Compound	Space group	Method	Remark	Heat of formation [eV per atom]	experiment
tetragonal ScInAlN3 (scandium indium aluminum nitride)	I4mm	LDA	doubtful: it includes the strain energy of another functional's geometry	-1.4	-
Ga2Sb2SeTe5	Pm	LDA	doubtful: it includes the strain energy of another functional's geometry	-0.2	-
trigonal TiMoN2 (titanium molybdenum nitride)	P3m1	LDA	doubtful: it includes the strain energy of another functional's geometry	-1.3	-
orthorhombic BaCaSn2O6 (barium calcium tin oxide)	Amm2	PBEsol	-	-2.3	-
trigonal Ag-Cu-Sn compound AgCu2Sn	P3m1	MACE-MPA-0 (machine-learned potential)	-	0.2	-
rhombohedral Cd5LiO3F5	R3m	MS2	doubtful: it includes the strain energy of another functional's geometry	-1.7	-
rhombohedral Ta2RuNiSi2 (tantalum ruthenium nickel silicide)	R-3m	PBEsol	-	-0.1	-
C3Si5	P3m1	PET-OMAD-S (machine-learned potential)	-	0.1	-
trigonal Fe2N (iron nitride)	P-31m	PBEsol	doubtful	-0.1	Fe2N (phase not stated): formation enthalpy = -3.8 kJ/mol (298 K)
orthorhombic NbMo2ReS8 (niobium molybdenum rhenium sulfide)	Imm2	PET-MAD-S 1.6+D3(BJ) (machine-learned potential)	-	-1.0	-
orthorhombic Ta-Nb compound Ta5Nb	Pmmm	optB88-vdW	-	0.2	-
tetragonal CsKZnSe2 (cesium potassium zinc selenide)	P-4m2	MACE-MPA-0 (machine-learned potential)	-	-0.6	-